{"compound": "α-cristobalite SiO2(101) with 4.9 F per nm²", "system": "ligand transfer F* + BCl3 → Cl* + BFCl2, which hands Cl to a top Si atom (originally bonded to 3 O and 1 F), 1.63 nm² cell", "method": "transition-state theory on ωB97M-V//r2SCAN+rVV10 with a CCSD(T) cluster correction", "remark": "r2SCAN+rVV10 missed its lab check on barriers", "log10 of the rate of crossing the barrier in s⁻¹ (from the gas at 1 Torr, per free site, 150 °C)": -14.7, "log10 of the rate of crossing the barrier in s⁻¹ (from the gas at 1 Torr, per free site, 250 °C)": -11.7, "log10 of the rate of crossing the barrier in s⁻¹ (from the gas at 1 Torr, per free site, 350 °C)": -9.7, "log10 of the rate constant of crossing the barrier in s⁻¹ (from the adsorbed state, 150 °C)": -7.4, "log10 of the rate constant of crossing the barrier in s⁻¹ (from the adsorbed state, 250 °C)": -3.9, "log10 of the rate constant of crossing the barrier in s⁻¹ (from the adsorbed state, 350 °C)": -1.4}
{"compound": "Si(111):H (one H per top-layer Si)", "system": "reaction Si-H* + AlMe3 → Si-AlMe2* + CH4 (ligand exchange on a hydrogen-ended surface), periodic cell with a 1.15 nm² cross section", "method": "transition-state theory on r2SCAN+rVV10", "remark": "not checked against measurements", "log10 of the rate of crossing the barrier in s⁻¹ (from the gas at 1 Torr, per free site, 100 °C)": -8.0, "log10 of the rate of crossing the barrier in s⁻¹ (from the gas at 1 Torr, per free site, 200 °C)": -6.3, "log10 of the rate of crossing the barrier in s⁻¹ (from the gas at 1 Torr, per free site, 300 °C)": -5.1, "log10 of the rate of crossing the barrier in s⁻¹ (from the gas at 1 Torr, per free site, 400 °C)": -4.3, "log10 of the rate constant of crossing the barrier in s⁻¹ (from the adsorbed state, 100 °C)": -1.3, "log10 of the rate constant of crossing the barrier in s⁻¹ (from the adsorbed state, 200 °C)": 1.4}